DFT results

Am6ReO12 in R-3 was studied in DFT (r2SCAN), where its Am 6d orbital occupancy per atom equals 1.2, its Am 6d-band center vs. E_F (occupied states) equals -4.91 eV, its Am 5f orbital occupancy per atom equals 6.2, its Am 5f-band center vs. E_F (occupied states) equals -1.10 eV, its Re 5d orbital occupancy per atom equals 4.2 and its Re 5d-band center vs. E_F (occupied states) equals -5.30 eV.
Si64Se in P-43m was studied in DFT (r2SCAN), where its Si 3p orbital occupancy per atom equals 2.8, its Si 3p-band center vs. E_F (occupied states) equals -4.08 eV, its Se 4p orbital occupancy per atom equals 4.1 and its Se 4p-band center vs. E_F (occupied states) equals -5.12 eV.
Within r2SCAN+rVV10, Tl2InSbBr6 in R3 is found to have a Sb 5s orbital occupancy per atom of 1.9, a normalized first moment of the occupied Sb 5s projected density of states about the VBM of -8.44 eV, a Sb 5p orbital occupancy per atom of 2.2, a Br 4p orbital occupancy per atom of 5.3 and a normalized first moment of the occupied Br 4p projected density of states about the VBM of -2.71 eV.
Within DFT (r2SCAN), Sr2TaN3 in C2/c is found to have a Ta 5d orbital occupancy per atom of 3.1, a normalized first moment of the occupied Ta 5d projected density of states about the VBM of -2.71 eV, a N 2p orbital occupancy per atom of 4.4 and a normalized first moment of the occupied N 2p projected density of states about the VBM of -1.67 eV.
Within r2SCAN+U, CaCr4O8 in R-3m is found to have a Cr 3d orbital occupancy per atom of 4.0, a Cr 3d-band center vs. E_F (occupied states) of -2.74 eV, an O 2p orbital occupancy per atom of 5.0 and an O 2p-band center vs. E_F (occupied states) of -3.49 eV.
BaPd4As3 in P4/mmm was studied in DFT (r2SCAN), where its As 4p orbital occupancy per atom equals 3.8 and its As 4p-band center vs. E_F (occupied states) equals -3.76 eV.
Within DFT (r2SCAN), LaPdSn in Pnma is found to have a La 5d orbital occupancy per atom of 2.1, a La 5d-band center vs. E_F (occupied states) of -2.13 eV, a La 4f orbital occupancy per atom of 0.2, a La 4f-band center vs. E_F (occupied states) of -1.55 eV, a Pd 4d orbital occupancy per atom of 9.3 and a Pd 4d-band center vs. E_F (occupied states) of -3.03 eV.
Within DFT (r2SCAN), CuAg2Zn3 in Cmmm is found to have a Cu 3d orbital occupancy per atom of 9.8, a Cu 3d-band center vs. E_F (occupied states) of -3.35 eV, an Ag 4d orbital occupancy per atom of 9.9, an Ag 4d-band center vs. E_F (occupied states) of -5.44 eV, a Zn 3d orbital occupancy per atom of 10 and a Zn 3d-band center vs. E_F (occupied states) of -7.80 eV.
CrTeI in Pmmn was studied in r2SCAN+rVV10, where its Cr 3d orbital occupancy per atom equals 4.8, its Cr 3d-band center vs. E_F (occupied states) equals -2.22 eV, its Te 5s orbital occupancy per atom equals 1.8, its Te 5s-band center vs. E_F (occupied states) equals -11.15 eV, its Te 5p orbital occupancy per atom equals 4.4 and its Te 5p-band center vs. E_F (occupied states) equals -2.75 eV.
Ba3SnS4 in Pm-3m was studied in r2SCAN+rVV10, where its Ba 5p orbital occupancy per atom equals 6.0, its normalized first moment of the occupied Ba 5p projected density of states about the VBM equals -12.30 eV, its Sn 5s orbital occupancy per atom equals 1.9, its normalized first moment of the occupied Sn 5s projected density of states about the VBM equals -6.09 eV, its Sn 5p orbital occupancy per atom equals 1.7 and its S 3p orbital occupancy per atom equals 5.3.
Sn2GeS4 in Cm was studied in r2SCAN+rVV10, where its S 3p orbital occupancy per atom equals 4.6 and its normalized first moment of the occupied S 3p projected density of states about the VBM equals -3.79 eV.
Ba3MoN3 in P6_3/m was studied in r2SCAN+rVV10, where its Ba 5p orbital occupancy per atom equals 6.0, its Ba 5p-band center vs. E_F (occupied states) equals -13.91 eV, its Mo 4d orbital occupancy per atom equals 4.3, its Mo 4d-band center vs. E_F (occupied states) equals -3.95 eV, its N 2p orbital occupancy per atom equals 4.3 and its N 2p-band center vs. E_F (occupied states) equals -3.54 eV.
Within DFT (r2SCAN), Pt5TlSi in P4/mmm is found to have a Pt 5d orbital occupancy per atom of 9.0, a Pt 5d-band center vs. E_F (occupied states) of -3.05 eV, a Tl 6s orbital occupancy per atom of 1.3, a Tl 6s-band center vs. E_F (occupied states) of -7.38 eV, a Tl 6p orbital occupancy per atom of 2.1 and a Tl 6p-band center vs. E_F (occupied states) of -4.25 eV.
Within DFT (r2SCAN), Pd6SnAs in P4/mmm is found to have an As 4s orbital occupancy per atom of 1.7, an As 4s-band center vs. E_F (occupied states) of -11.53 eV, an As 4p orbital occupancy per atom of 3.2 and an As 4p-band center vs. E_F (occupied states) of -5.02 eV.
V6O11F in C2 was studied in r2SCAN+U, where its V 3d orbital occupancy per atom equals 2.9, its V 3d-band center vs. E_F (occupied states) equals -3.77 eV, its O 2p orbital occupancy per atom equals 4.9, its O 2p-band center vs. E_F (occupied states) equals -4.47 eV, its F 2p orbital occupancy per atom equals 5.6 and its F 2p-band center vs. E_F (occupied states) equals -6.20 eV.
Np2O4F in C2/m was studied in r2SCAN+U, where its Np 6d orbital occupancy per atom equals 1.4, its Np 6d-band center vs. E_F (occupied states) equals -4.59 eV, its Np 5f orbital occupancy per atom equals 3.6, its Np 5f-band center vs. E_F (occupied states) equals -1.74 eV, its O 2p orbital occupancy per atom equals 4.6 and its O 2p-band center vs. E_F (occupied states) equals -3.42 eV.